Calculated properties

Task: estimate the r2SCAN+rVV10 result for a surface O atom (bonded to Hf, and to Zr of the adsorbate; level with the adsorbate-free surface's top heavy atom) beside the adsorbed product of the step O-H* + ZrCl4 → O-ZrCl3* + HCl on amorphous HfO2 with a surface OH density of 6.7 nm⁻² (coverage 0.84 per nm²) (remark: one small patch, and a learned potential made the glass; the product may have lower forms).
Answer: O–Hf bond length 2.05 angstrom and r(O_surf–Zr_ads) 1.86 angstrom